Simulation summary

Task: estimate the GGA-PBEsol result for tetragonal Cd1 Co1 Mn1 Si1 [P4mm, No. 99].
Answer: frequency of the lowest Γ-point optical mode (negative values denote imaginary frequencies) 110.8 cm-1

Q: What does r2SCAN meta-GGA give for the Cl_Se defect (next to 3 Cr and 1 Cu) in tetragonal Cr4 Cu1 In1 Se8 [I-4m2, No. 119] (1 in 16)?
A: The electronic density of states near the Fermi level (within about 0.4 eV) is 0.219 states/eV per atom, the spin polarisation in the vicinity of the Fermi level is 77.50 %, the net spin magnetic moment per cell is 24.58 Bohr magnetons and the largest atomic spin magnetic moment is 3.275 Bohr magnetons.

Task: estimate the GGA-PBEsol result for the Mo_Sc defect in rock-salt ScN (1 in 16).
Answer: substitution energy E_sub 2.72 eV

Q: What does r2SCAN meta-GGA give for the (001) surface of orthorhombic Sc1 Si1 [Pnma, No. 62] (5.3 Å film)?
A: The surface energy is 1.83 J m⁻².